{"formula": "monoclinic Nb2TeS3", "sg": "Pm", "xc": "r2SCAN+rVV10", "b-axis electron effective mass [m_0]": 1.5, "effective mass of electrons along the crystallographic a axis [m_0]": 3.0, "electron effective mass perpendicular to the ab plane [m_0]": 44}
{"formula": "orthorhombic InPd2Sr6", "sg": "Immm", "xc": "r²SCAN", "average Bader charge of Sr [e]": 1.09, "average Bader charge of Pd [e]": -1.91, "average Bader charge of In [e]": -2.26}
{"formula": "monoclinic NpTlCsSe3", "sg": "P21/m", "xc": "r2SCAN+rVV10", "electron DOS effective mass [m_0]": 12, "conduction band effective density of states N_c at 300 K [cm⁻³]": 1.1e+21, "energy of the next same-spin conduction band above the lowest conduction band [eV]": 0.00, "hole effective mass [m_0]": 2.5, "m_h* (DOS) [m_0]": 1.7, "N_V (300 K) [cm⁻³]": 5.6e+19}
{"formula": "monoclinic GeIr2Se5", "sg": "P2/m", "xc": "r2SCAN+rVV10", "m_e* [m_0]": 1.00}